Calculated properties

Compound & Space group & Case & Functional & Surface energy [J/m²] \\
\hline
SbO$_2$F & P2$_1$/c & (100) surface & r²SCAN & 0.04 \\